First-principles data

LaNiAu2 [Cmcm], (001) surface, 7.5 Å film / GGA-PBEsol / surface energy γ 1.4 J m-2
intermetallic Ca5ZnIn4(110) surface [P4/mmm], 8.0 Å thin film / PET-OMat-S (machine-learned potential) (remark: doubtful: the cells may differ in a second way, such as a distortion that only some of them made, so their differences needn't come from the stated change) / surface energy γ 0.6 J m-2
intermetallic Mg4PdBi(001) surface [C2/c], 5.3 Å thin film / TM (remark: doubtful: it includes the strain energy of another functional's geometry) / surface energy γ 0.9 J m-2
intermetallic YScAgCu(110) surface [F-43m], 4.8 Å thin film / HSE12 (remark: doubtful: it includes the strain energy of another functional's geometry) / surface energy γ 1.1 J m-2
Ti2Se3 (titanium selenide) [P2_1/m], (010) facet, 3.5 Å thin film / GAM (remark: doubtful: it includes the strain energy of another functional's geometry) / surface energy γ 0.2 J m-2
intermetallic Sc4AgZn(110) surface [P4/mmm], 9.2 Å thin film / GGA-PBEsol / surface energy γ 1.2 J m-2
intermetallic AuCu2Sn3(10-10) surface [P-3m1], 7.3 Å thin film / HSE12s (remark: doubtful: it includes the strain energy of another functional's geometry) / surface energy γ 0.8 J m-2
intermetallic Ta6CrRu(100) surface [I4/mmm], 8.9 Å thin film / vdW-DF-cx (remark: doubtful: it includes the strain energy of another functional's geometry) / surface energy γ 3.2 J m-2
ZnAl [P4/nmm], (100) surface, 4.2 Å film / GGA-PBEsol / surface energy γ 1.1 J m-2
intermetallic NiTi(010) surface [Pnma], 8.1 Å thin film / r²SCAN+rVV10 / surface energy γ 2.7 J m-2
Zr4TaC4 (zirconium tantalum carbide) [I4/m], (100) facet, 14.5 Å thin film / GGA-PBEsol / surface energy γ 2.5 J m-2
La2FeAlO6 [I4/m], (100) surface, 8.1 Å film / r2SCAN meta-GGA (remark: not the ground state) / surface energy γ 1.2 J m-2
Cd2OSe(110) surface [I-42d], 5.9 Å thin film / HSE06 hybrid DFT / surface energy γ 0.5 J m-2
intermetallic ScRhPtSn(100) surface [I-4m2], 8.4 Å thin film / HSE06 hybrid DFT (remark: doubtful: it includes the strain energy of another functional's geometry) / surface energy γ 1.5 J m-2
intermetallic TiRu2Ni3Al4(110) surface [P4mm], 4.2 Å thin film / HSE06 hybrid DFT (remark: doubtful: it includes the strain energy of another functional's geometry) / surface energy γ 2.1 J m-2
CaRhGeSi2 [I4mm], (100) surface, 4.2 Å film / r2SCAN meta-GGA / surface energy γ 1.1 J m-2
La4N2SSe2 [C2/m], (010) surface, 8.0 Å film / GGA-PBEsol / surface energy γ 1.0 J m-2
ordered Mg0.2Cd0.6Hg0.2Te(010) surface [Cm], 4.6 Å thin film / GGA-PBEsol / surface energy γ 0.2 J m-2
plattnerite (lead(IV) oxide), (001) facet, 8.5 Å thin film / PBEsol+D3(BJ) (remark: doubtful: it includes the strain energy of another functional's geometry) / surface energy γ 1.6 J m-2
intermetallic Y3NiZn2Al3(10-10) surface [P-62m], 6.0 Å thin film / optB86b-vdW (remark: doubtful: it includes the strain energy of another functional's geometry) / surface energy γ 1.5 J m-2
MgAg2TiS4 (magnesium silver titanium sulfide) [I-4], (100) facet, 5.6 Å thin film / GGA-PBEsol / surface energy γ 0.4 J m-2
intermetallic Ta4Mo(101) surface [I4/mmm], 9.5 Å thin film / GGA-PBEsol / surface energy γ 3.1 J m-2
intermetallic ZrIrCuAl(110) surface [F-43m], 8.9 Å thin film / PET-OMat-S (machine-learned potential) / surface energy γ 1.5 J m-2
Al6PAs5 [C2], (100) surface, 17.9 Å film / r²SCAN+D3(BJ) (remark: doubtful: it includes the strain energy of another functional's geometry) / surface energy γ 1.0 J m-2